Calculated properties

formula & space group & system & functional & remark & energy relative to the P63mc structure [meV/atom] \\
\hline
wurtzite ZnS & - & input structure: wurtzite (B4) & DFT-PBEsol & - & 1.96 \\
β-SiC & - & - & DFT-r2SCAN & - & 0.15 \\
hexagonal WN & P6$_3$mc & input structure: wurtzite (B4) & MACE-MPA-0 (machine-learned potential) & doubtful & 56.17 \\
trigonal Te$_2$Se & P$\bar{3}$m1 & - & PET-MAD-S 1.6 (machine-learned potential) & doubtful: it includes the strain energy of another functional's geometry & 43.13 \\
trigonal InSeBr & P3m1 & - & vdW-DF3-opt1 & - & -0.95 \\